Computed values

* B1 Ga2 In1 P4 (P1, No. 1): DFT (r2SCAN) E_f -0.23 eV atom⁻¹
* Ge1 O3 Ti1 (P4mm, No. 99), P = 12 GPa: hybrid DFT (HSE06) average volume per atom 11.1 Å3/atom
* C1 N3 Nb2 Ta2 (Cm, No. 8), uniaxial strain ∥ [100]: -1%: DFT (r2SCAN) average volume per atom 10.7 Å3/atom
* C2 Ga2 Mn1 V3 (P-3m1, No. 164), P-3m1 site ordering, fraction of unlike pairs = 17%: optPBE-vdW net magnetization 0.33 μ_B/atom